First-principles data

H at the Σ11 (113)[1-10] symmetric tilt grain boundary of fcc Ag, one segregated atom for every 0.70 nm² of boundary by r2SCAN meta-GGA (remark: only its sign was checked against measurements) -> Rice-Wang change in cleavage work per impurity atom (negative when embrittling), impurity at its minimum-energy site on either cleaved surface -0.49 eV, areal change in separation energy caused by the solute, for the most favorable site on either fracture surface -0.11 J/m²
amorphous Ga-Zn oxide (Ga:Zn = 5:1), O atom (of a hydroxyl; neighbours Ga at 1.89 Å (which has 4 O), Ga at 1.92 Å (4 O); H at 0.972 Å; 0.97 Å from the defect) at interstitial H (charge +1; as a hydroxyl; nearest metals Ga at 2.4 Å, Ga at 2.5 Å, Ga at 2.9 Å, Ga at 3.1 Å and Zn at 3.3 Å) by LAK ΔSCF on r2SCAN geometries (remark: a learned potential made the glass; without the cell's charged background, about 0.2 eV higher per unit of positive charge) -> oxygen 1s core-level binding energy minus its mean value in the film without defects 2.21 eV
PtSi (Pnma), suspended 0.95 nm diameter [001]-oriented nanowire, periodic Pt₁₄Si₁₄ cell of 28 atoms, current parallel to the wire, at 300 K by r2SCAN meta-GGA (remark: not checked against measurements; partly reconstructed from the ideal cut; gapped, so only thermal carriers conduct and the value is very unsure) -> ballistic conductance G_b 1.54 G₀, ballistic conductance per unit cross-sectional area 0.168 ×10¹⁵ S/m², (G_bal/A)/(G_bal/A)_bulk 0.429, electrical conductivity normalized to the bulk value for the same constant relaxation time 0.121
aqueous-phase scission of the silicon–oxygen bond in Si(OH)₃-OSiH₃ (a molecular model for SiO₂) by H₃PO₄, 4 extra explicit H2O, [etchant] = 1 M, associative pathway by LC-ωPBE-D3(BJ)/SMD//B3LYP-D4 (remark: this method missed its lab check) -> largest free energy barrier at 25 °C measured from the reactants or any preceding minimum 64.7 kJ/mol, decadic logarithm of the Eyring–Polanyi rate per bond in s⁻¹ at 25 °C with etchant at 1 mol dm⁻³ 1.5
reaction Ir(C2H4)2(acac)* → Ir(C2H4)(acac)* + C2H4* on Ir(111) precovered with 5.6 CO per nm², 1.61 nm² cell, acac: acetylacetonate by rev-vdW-DF2 (remark: this method missed its lab check on clean surfaces' barriers) -> E_a from the adsorbed reactant 0.66 eV, transition-state energy relative to the gas-phase reactant -0.96 eV
amorphous InGaZnO4 with 6.9 OH per nm², C atom (in C6H16HfN2; bonded to 2 H, N and C; one of 2 alike) of the adsorbed product of the step O-H* + O-Hf(NEtMe)3* → (O)2Hf(NEtMe)2* + HNEtMe (earlier: Hf(NEtMe)4 binds at O-H and loses NEtMe as HNEtMe), coverage 0.86 per nm² by r2SCAN on r2SCAN+rVV10 geometries (remark: one small patch, and a learned potential made the glass; the surface is metastable, as it has a lower form; the product may have lower forms) -> Q_Bader of C (ground state) 0.35 e, Bader charge on C in the core-hole state, including the charge of the hole -0.79 e, change in adsorbate Bader electron population from the ground state to the core-hole state (overestimates electron transfer) 0.15, peak-to-peak variation of the initial-state carbon 1s shift among like atoms 0.11 eV
monoclinic ZrO₂, substitutional Sn on the Zr site, net spin moment: 1 μB for charge +1, 0 μB for charge 0 by DD-r2SCAN (remark: from an extrapolated curve; such values missed their lab check) -> relaxation energy in charge state +1, from the equilibrium geometry of charge state 0 1.17 eV, Huang-Rhys parameter for charge state +1, from the relaxed geometry of charge state 0 31
trivalent Si (one dangling bond, neighbors Ge, O and Si) near the interface between SiO₂ and (001)-oriented Si₀.₅Ge₀.₅ epitaxially strained to Si, 0.7 Å into the Si0.5Ge0.5 from interface 2, total charge 0, reaction: Si-H + HF → Si-F + H2 by r2SCAN meta-GGA (remark: one path at one site in one model; the products have a lower arrangement; only H's modes are counted; not checked against measurements) -> change in forward barrier height due to zero-point energy, for hydrogen -0.118 eV, zero-point correction to the forward migration or reaction barrier for ²H -0.083 eV, zero-point correction to the reverse barrier with hydrogen -0.009 eV, zero-point correction to the reverse barrier with deuterium -0.006 eV, reaction-energy shift from zero-point motion for ¹H -0.109 eV, ZPE correction to the reaction energy (D) -0.077 eV
amorphous gallium zinc oxide with an atomic Ga:Zn ratio of 1:1, Ga atom (bonded to 5 O; to 4 O without the defect; 3.79 Å from the defect) at interstitial H (charge -1; as H on metal; nearest metals Ga at 1.5 Å, Zn at 2.1 Å, Ga at 2.7 Å, Zn at 2.9 Å and Ga at 3.1 Å) by HSE06 on r2SCAN geometries (remark: such values missed their lab check; a learned potential made the glass; usually not the lowest form at this charge) -> nuclear quadrupole coupling constant C_Q of ⁷¹Ga -6.5 MHz
an extra N atom in amorphous W2C, mean over cells, no tunneling by PBEsol + harmonic transition-state theory on rescaled r2SCAN geometries and vibrations (remark: not checked against measurements; a most stable site has a host atom moved to another place, and a lower one may have been missed; the chain of hops may not join up in DFT; for H in metallic glasses such barriers are mostly above the measured ones; a learned potential made the glass; may be off by several orders of magnitude) -> diffusion coefficient at 25 °C as log₁₀(D/(m²/s)) -48.9, diffusion coefficient at 100 °C as log₁₀(D/(m²/s)) -40.4, diffusion coefficient at 400 °C as log₁₀(D/(m²/s)) -25.2
WC (P-6m2), WC-type structure, under a constant hydrostatic pressure of 4 GPa, in shear on (0001) along [1-100], other stresses relaxed, stress and strain counted from the hydrostatic state by DFT (PBEsol) (remark: not checked against measurements) -> ideal shear strength (ISS) taken as the first peak in true stress 38.3 GPa, engineering shear strain γ at the ideal shear strength 15.8 %
Mo (Im-3m), freestanding 1.18-nm-thick (111)-oriented thin film, 13 atomic layers thick, top surface covered by an ordered fluorine overlayer at 5.8 atoms nm⁻², T = 300 K, current ∥ [1-21] by PBEsol on rescaled r2SCAN geometries (remark: not checked against measurements) -> Sharvin conductance per unit width 7.03 G₀/nm, ballistic conductance per unit cross-sectional area 0.464 ×10¹⁵ S/m², (G_bal/A)/(G_bal/A)_bulk 0.363, electrical conductivity normalized to the bulk value for the same constant relaxation time 0.124, ballistic conductance relative to the clean film along the same crystal direction 0.887